Computed values

Compound; System; Method; Remark; E_B(N 1s) − E_B(N 1s of N bonded to 2 C and one Hf in gaseous TEMAH) [eV]
hydroxylated m-ZrO2(001) slab with 7.5 bridge-bonded OH per nm² of surface; "N atom (in C6H16HfN2; bonded to 2 C and Hf) of the adsorbed product of the step O-H* + O-Hf(NEtMe)3* → (O)2Hf(NEtMe)2* + HNEtMe (earlier: Hf(NEtMe)4 binds at O-H and loses NEtMe as HNEtMe), 0.93 nm⁻² coverage"; HSE06 ΔSCF on r²SCAN+rVV10 geometries; "not checked against measurements; the product may have lower forms"; -0.17